| crystal | space group | case | method | result | measured |
|---|---|---|---|---|---|
| MgCdSnGeO6 | R3 | -2% uniaxial strain along [1-100] | PET-MAD-S 1.6 (machine-learned potential) | volume 11 Å³/atom | - |
| NiReS4 | P2/m | - | DFT (PBEsol) | volume 15 Å³/atom | - |
| Ti3Pd3GeSi2 | P-62m | - | DFT (PBEsol) | volume 15 Å³/atom | - |
| 10H-ZnS | P6_3mc | - | DFT-LDA | electron effective mass 0.15 m_e | ZnS (phase not stated): electron mass 0.28 m_e (300 K) |